1. CaNiGeH [No. 129], +1% biaxial strain in the (100) plane, other dimensions held: r2SCAN density of states within about 0.2 eV of the Fermi level 0.331 states/eV per atom
2. Pb2BiTaO6 [No. 123]: PBEsol density of states within about 0.2 eV of the Fermi level 0.177 states/eV per atom
3. Hg2O [Pn-3m]: PBE (remark: doubtful) density of states within about 0.2 eV of the Fermi level 0.240 states/eV per atom
4. Sc2PI [No. 69], at 3 GPa: PBEsol density of states within about 0.2 eV of the Fermi level 0.576 states/eV per atom